Calculated properties

The reaction La-O + NH3 → La-NH2 + H-O of one molecule with one La-O bond in La₂O₃ (amorphous) (at one 2.55 Å bond picked for a low transition state, with the attacked La bonded to 6 O, and the leaving O to 4 La at angles of 89°, 94° and 122° to the bond, with the molecule beside it, before it reacts) was studied in r²SCAN+rVV10 (remark: a learned potential made the glass; other bonds change too), where its partial charge of the attacked lanthanum from Bader analysis equals 2.06 e, its QTAIM charge of the leaving O atom equals -1.38 e, its Bader effective charge of the N atom originating from the molecule equals -1.42 e and its net Bader charge on the transferring H equals 0.46 e.
Within r²SCAN+rVV10, the reaction La-O + HBr → La-Br + H-O of one molecule with one La-O bond in LaAlO₃ (amorphous) (at one 2.45 Å bond picked for a low transition state, with the attacked La bonded to 7 O, and the leaving O to 1 Al and 2 La at angles of 96° and 122° to the bond, before the molecule comes) (remark: a learned potential made the glass) is found to have a partial charge of the attacked lanthanum from Bader analysis of 2.19 e and a QTAIM charge of the leaving O atom of -1.51 e.